Formula	Symmetry	System	Theory	Remark	Result
wurtzite GaN	P6$_{3}$mc, hexagonal	Fe$_\text{i}$, charge +1, spin 3/2, about C3v symmetry, nucleus: N with 4 Ga at 1.94 to 2.09 Å and 1 Fe at 2.11 Å, 2.11 Å from the atom with the most spin, mean of 3 alike	DD-PBE0 on HSE06 geometries	-	¹⁴N Fermi contact hyperfine constant 4.03 MHz; dipolar hyperfine coupling T of ¹⁴N (A∥ = A$_{iso}$ + 2T) 0.43 MHz; e²Qq/h (¹⁴N) 0.47 MHz; spin-up minus spin-down electron count in the atom's Voronoi cell 0.034 electrons
β-Si$_{3}$N$_{4}$	-	O$_\text{i}$, charge +1, spin 1/2, about C1 symmetry, nucleus: N with 1 O at 1.30 Å and 2 Si at 1.80 Å, with the most spin	PBEsol on HSE06 geometries	-	¹⁴N Fermi contact hyperfine constant 15.1 MHz; dipolar hyperfine coupling T of ¹⁴N (A∥ = A$_{iso}$ + 2T) 25.8 MHz; e²Qq/h (¹⁴N) 4.57 MHz; spin-up minus spin-down electron count in the atom's Voronoi cell 0.464 electrons
Si$_{2}$N$_{2}$O	Cmc2$_{1}$, orthorhombic	Zn$_\text{Si}$, charge -1, spin 1/2, about C1 symmetry, nucleus: N with 3 Si at 1.72 to 1.73 Å, 2.72 Å from the atom with the most spin	hybrid DFT (HSE06)	-	¹⁴N Fermi contact hyperfine constant 2.48 MHz; dipolar hyperfine coupling T of ¹⁴N (A∥ = A$_{iso}$ + 2T) 2.77 MHz; e²Qq/h (¹⁴N) -1.89 MHz; asymmetry parameter of the electric-field-gradient (EFG) tensor 0.14; spin-up minus spin-down electron count in the atom's Voronoi cell 0.047 electrons; PAW-sphere s spin population of the atom 0.002 electrons
diamond cubic Si	-	V$_\text{Si}$-N$_\text{Si}$ associate, charge 0, spin 1/2, about Cs symmetry, nucleus: N with 3 Si at 1.83 Å, part of the defect, 4.41 Å from the atom with the most spin	r2SCAN on HSE06 geometries	in a test radical the isotropic part was over 25% off the all-electron value	¹⁴N Fermi contact hyperfine constant 0.62 MHz; dipolar hyperfine coupling T of ¹⁴N (A∥ = A$_{iso}$ + 2T) 0.27 MHz